Calculated properties

We ran DFT (r2SCAN) on BN in F-43m (in shear on (111) along [-1-12], other stresses relaxed) and found that its true shear stress (at 1.4% shear strain) is 5.13 GPa, its true shear stress (at 3.5% shear strain) is 13.1 GPa, its true shear stress (at 7% shear strain) is 27.0 GPa, its true shear stress (at 10.5% shear strain) is 41.4 GPa, its true shear stress (at 14% shear strain) is 56.0 GPa and its true shear stress (at 17.5% shear strain) is 70.1 GPa.
When C in P6_3/mmc, #194 (graphite-type structure, (0001)[2-1-10] shear, all other stress components relaxed) is calculated with r2SCAN+rVV10 (remark: so low a stress is rough, and there may be a later peak), the true shear stress (at 10.9% shear strain) is 0.29 GPa, the true shear stress (at 11.4% shear strain) is 0.22 GPa, the true shear stress (at 12.2% shear strain) is 0.22 GPa, the true shear stress (at 14% shear strain) is 0.19 GPa and the true shear stress (at 17.5% shear strain) is 0.07 GPa.
We ran DFT (r2SCAN) on an ordered alloy formed by replacing 1 out of every 8 Al atoms with Be in AlN in P6_3mc, #186 (wurtzite, charge-neutral Al7BeN8 supercell, space group P3m1, (10-10)[-12-10] shear, other stress components relaxed) and found that its true shear stress (at 1.4% shear strain) is 1.36 GPa, its true shear stress (at 3.5% shear strain) is 3.37 GPa, its true shear stress (at 7% shear strain) is 6.92 GPa, its true shear stress (at 10.5% shear strain) is 10.2 GPa, its true shear stress (at 14% shear strain) is 13.1 GPa and its true shear stress (at 17.5% shear strain) is 15.4 GPa.
When an ordered alloy formed by replacing 1 out of every 2 Si atoms with Ge in Si in Fd-3m, #227 (charge-neutral SiGe cell with F-43m symmetry, sheared on the (111) plane in the [11-2] direction, remaining stresses relaxed to zero) is calculated with DFT (PBEsol), the true shear stress (at 1.4% shear strain) is 0.68 GPa, the true shear stress (at 3.5% shear strain) is 1.63 GPa, the true shear stress (at 7% shear strain) is 3.03 GPa, the true shear stress (at 10.5% shear strain) is 4.09 GPa, the true shear stress (at 14% shear strain) is 4.91 GPa and the true shear stress (at 17.5% shear strain) is 5.48 GPa.